Computed values

Compound & Symmetry & Case & Functional & Remark & Electronic density of states near the Fermi level (within about 0.4 eV) [states/eV per atom] \\
\hline
rhombohedral Sc$_8$P$_3$S$_4$O & R-3m & C$_{\mathrm{P}}$, 1 in 6 & hybrid DFT (HSE06) & - & 0.292 \\
cubic PdSn$_2$ & Fm-3m & neutral Sn$_{\mathrm{Pd}}$, 24-atom cell & hybrid DFT (HSE06) & doubtful & 0.425 \\
AlNb2W5 & Pm & - & AM05 & - & 0.681 \\
orthorhombic Ti$_7$As$_2$S$_2$ & Imm2 & - & r2SCAN+SOC & - & 0.619 \\
Sc12In3Sn & P4/mmm & Pb substituting for In (site 1 of 2), 1 in 6 & DFT (r2SCAN) & doubtful: the average over energy may be far from the value at the Fermi level itself, and can even change the other way & 1.488 \\
monoclinic WInO$_4$ & P2$_1$/c & F$_{\mathrm{O}}$ (2-fold site), 1 in 16 & hybrid DFT (HSE06) & - & 0.305 \\
Sc2Hf3Co2 & P-1 & - & r2SCAN+rVV10 & - & 1.042 \\
YSc2InC & P4/mmm & - & r2SCAN+D3(BJ) & - & 0.240 \\
MgY3Cu8 & Cm & neutral Y vacancy (next to 12 Cu, 1 Mg and 3 Y), 36-atom cell & r2SCAN+D3(BJ)-ATM & - & 0.571 \\
tetragonal Hf$_2$MoSi$_2$ & P4/mbm & - & WC & - & 0.366 \\
Ti3B4 & C2/m & Ag substituting for Ti (7-fold site), 1 in 15 & r2SCAN-L & - & 0.373 \\
tetragonal MgZr$_9$In$_2$ & P4/mmm & neutral H$_{\mathrm{i}}$, 24-atom cell & DFT (PBEsol) & - & 0.894 \\